{"compound": "Cu17Mg7O24", "space_group": "Pmm2, No. 25", "method": "DFT (r2SCAN)", "NN Cu–O separation [Å]": 1.90, "NN Mg–O separation [Å]": 2.01}
{"compound": "SrYIn2", "space_group": "P4/mmm, No. 123", "method": "DFT (r2SCAN)", "NN Y–In separation [Å]": 3.26, "NN Sr–In separation [Å]": 3.51}
{"compound": "Sn2SF2", "space_group": "C2/m, No. 12", "method": "r2SCAN+rVV10", "NN Sn–F separation [Å]": 2.11, "NN Sn–S separation [Å]": 2.60}
{"compound": "MnAu2F8", "space_group": "P2_1/c, No. 14", "method": "r2SCAN+U", "NN Au–F separation [Å]": 1.91, "NN Mn–F separation [Å]": 2.08}